HSE06 gives Tl3Pu2TiTe6 in C2/m a calculated VBM–CBM gap of 0.78 eV.
r2SCAN+rVV10 predicts that Br8 Ga2 Hg1 in C2/m has a calculated VBM–CBM gap of 2.47 eV.